First-principles data

| crystal | symmetry | system | functional | computed VBM–CBM gap [eV] | expt. |
|---|---|---|---|---|---|
| 4H-SiC | P6_3mc | (10-10) slab, 8.0 Å thick hydrogen-passivated film | DFT (PBEsol) | 2.63 | bulk SiC (4H, P63mc): band gap = 3.3 eV (approximate) |
| C1 N1 Nb2 | P4/mmm | (110) slab, film thickness 8.8 Å | DFT-LDA | 0.00 | - |
| Sb2 Se3 | Pnma | atomically thin sheet, 2-layer slab | SCAN | 0.86 | bulk Sb2 Se3 (orthorhombic, Pnma): band gap = 1.2 eV (0 K, approximate) |
| AuGa2 | - | (111) film, about 7 Å thick | PBEsol+SOC | 0.00 | - |